Simulation summary

ThMo2O8 (P212121), (011) surface by DFT-r2SCAN => E_surf 0.6 J m-2
Hf3TaWSi3N (P-31m), (10-10) facet by DFT-r2SCAN => E_surf 2.3 J m-2
Sc3NiSi3 (C2/m), (20-1) facet, nonmagnetic calculation by DFT-r2SCAN => E_surf 1.3 J m-2
Ca17CuMo5ReO36 (P1), (1-20) surface by DFT-r2SCAN (remark: may be polar) => E_surf 0.9 J m-2
Li3BiO4 (P42/mnm), (001) surface by r²SCAN+rVV10 => E_surf 0.9 J m-2
Pd3Pb3Bi4 (I422), (110) facet by r²SCAN+rVV10 => E_surf 0.6 J m-2
bismuth sesquioxide (R3), (02-21) facet by DFT-r2SCAN => E_surf 0.5 J m-2
BaSrBiInO6 (Pc), (010) facet by DFT-r2SCAN => E_surf 1.2 J m-2
CuAl2PN4 (I-4), (102) facet by r²SCAN+rVV10 => E_surf 2.5 J m-2
In3P6N13 (R3m), (11-20) surface by DFT-r2SCAN => E_surf 2.2 J m-2
RbGa3O5 (Pna21), (021) facet by DFT-r2SCAN => E_surf 1.0 J m-2
AgBe2AlS4 (I-4), (102) facet by DFT-r2SCAN => E_surf 0.5 J m-2
Al2AsP (P3m1), (10-10) surface by DFT-r2SCAN => E_surf 0.8 J m-2
RbKTa2Te2O12 (C2221), (112) surface by DFT-r2SCAN (remark: perhaps lowered by a distortion) => E_surf 1.2 J m-2
Bi2Sb2SiO8 (Pcca), (100) facet by DFT-r2SCAN => E_surf 0.5 J m-2
ScAsS (P4/nmm), (101) facet by r²SCAN+rVV10 => E_surf 0.8 J m-2